First-principles data

| Crystal | Space group | System | Theory | Remark | Result |
|---|---|---|---|---|---|
| acid hydrolysis of the Si–O bond in the SiO2 cluster model Si(OH)2F-OSiH3 by aqueous H3O⁺ | - | 6 further explicit waters, etchant at 1 mol/L, associative path | ωB97M-V/SMD//B3LYP-D4 | this method missed its lab check; the change with temperature is unreliable; probably too high, as the hydronium must stay beside the bond | Gibbs free energy of activation ΔG‡ at 80 °C for the greatest climb from the reactants or any previously reached minimum 76.7 kJ/mol; log10 of the reaction rate per bond in 1/s from the Eyring equation at 80 °C with 1 M etchant 1.5; Gibbs free energy of activation ΔG‡ at 160 °C for the greatest climb from the reactants or any previously reached minimum 95.2 kJ/mol; log10 of the reaction rate per bond in 1/s from the Eyring equation at 160 °C with 1 M etchant 1.5 |
| diamond cubic elemental silicon | Fd-3m, No. 227 | complex formed by substitutional S and the Ni interstitial, net spin 0 μB at charge +2 and 1 μB at charge +1 | HSE | - | ΔQ in the one-dimensional configuration coordinate diagram (+2/+1) 1.66 amu^½ Å; largest shift in atomic position between the relaxed +2 and +1 charge states 0.21 Å |